Simulation summary

rhombohedral Al2GaLuS6 (No. 160)
functional: GGA-PBEsol
electron band mass: 0.27 m_0